Computed values

With r2SCAN, we obtain for a tetragonal CrAl(110) slab (space group #129) (12.6 Å slab) an average nearest-neighbor distance ⟨d_NN⟩ of 2.433 Å, a film thickness measured between the outermost atomic centers of 10.82 Å and a minimum interatomic distance of 2.253 Å.
With HSE06, we obtain for a tetragonal Pb3Sn2SeTe4(110) slab (space group #139) (9.5 Å slab) an average nearest-neighbor distance ⟨d_NN⟩ of 3.079 Å, a film thickness measured between the outermost atomic centers of 6.407 Å and a minimum interatomic distance of 2.922 Å.
With PBEsol, we obtain for a thin film exposing the (10-10) face of Hf2AlB6 (t_film ≈ 9 Å, surface ∥ parent {11-20}_hex, Zr replacing the outermost Hf) an average nearest-neighbor distance ⟨d_NN⟩ of 1.956 Å, a distance between the outermost atomic planes of 7.872 Å and a nearest-neighbour distance from a substitution site to the rest of the slab of 2.501 Å.
Calculations on a thin film exposing the (110) face of Hf2Pt2GaBi (thickness ≈ 9 Å, Sb substituted for the outermost Bi) with PBEsol yield an average nearest-neighbor distance ⟨d_NN⟩ of 2.614 Å, a distance between the outermost atomic planes of 7.098 Å and a nearest-neighbour distance from a substitution site to the rest of the slab of 2.802 Å.
With PBEsol, we obtain for the (10-10) surface of Co2Pd (space group P-62m) (11.7 Å film) an average nearest-neighbor distance ⟨d_NN⟩ of 2.446 Å, a film thickness measured between the outermost atomic centers of 10.59 Å and a minimum interatomic distance of 2.288 Å.
Calculations on a tetragonal Sr2CuFeO3S(100) slab (space group #129) (9.6 Å slab) with r2SCAN yield an average nearest-neighbor distance ⟨d_NN⟩ of 2.149 Å, a film thickness measured between the outermost atomic centers of 8.106 Å and a minimum interatomic distance of 1.844 Å.
Calculations on a monoclinic CsAlTe2(100) slab (space group #15) (11.1 Å slab) with HSE06 yield an average nearest-neighbor distance ⟨d_NN⟩ of 2.901 Å, a film thickness measured between the outermost atomic centers of 10.40 Å and a minimum interatomic distance of 2.598 Å.
With PBEsol, we obtain for a tetragonal Zr2PdZn2(100) slab (space group #127) (10.0 Å slab) an average nearest-neighbor distance ⟨d_NN⟩ of 2.623 Å, a film thickness measured between the outermost atomic centers of 8.855 Å and a minimum interatomic distance of 2.468 Å.